Computed values

Cp adsorbed on Si-terminated hexagonal MoSi2(10-11) by rev-vdW-DF2 → q_ads (Bader) -0.59 e, adsorbate-induced work function change, one adsorbate per 1.07 nm² -0.83 eV, harmonic ν_max of the adsorbate 3136 cm-1
CH2F2 adsorbed on the fluorinated m-HfO2(-111) surface with a surface F density of 18.3 nm⁻², undissociated, 0.76 molecules/nm² by r2SCAN+rVV10 (remark: the surface is metastable, as it has a lower form) → adsorbate net charge from Bader analysis 0.03 e, adsorbate-induced shift of the vacuum level -0.30 eV
Si(nPr)Cl3 adsorbed on Co(0001), with a full layer of H in fcc hollows, undissociated, 1.19 molecules/nm² by r2SCAN+rVV10 → adsorbate net charge from Bader analysis -0.02 e, ΔΦ_ads 0.12 eV, size of the Hirshfeld-partitioned spin moment on the adsorbed species 0.00 μ_B
adsorbed SiCl on Cu(111) by rev-vdW-DF2 → q_ads (Bader) 0.23 e, adsorbate-induced work function change, one adsorbate per 0.9 nm² 0.05 eV, harmonic ν_max of the adsorbate 570 cm-1